Within ωB97M-V/SMD//B3LYP-D4, the transition state in the aqueous oxidation of the Ge-H bond of GeH2(GeH3)-H (a cluster model of germanium) by H2SO5 (3 further explicit waters, etchant at 1 mol/L, its parts already together, one-step oxidation; at this point: Ge-O forms, H-O forms, Ge-H breaks, O-O breaks and H transfer) (remark: probably too high, as this functional overestimates saddles with a long O-O bond) is found to have a Wiberg bond index of the Ge–H bond to the leaving group of 0.69, an IAO partial charge of the central Ge of 0.32 e, an IAO charge on the leaving H of 0.00 e and a Wiberg bond index (WBI) for the incipient Ge–O bond of 0.10.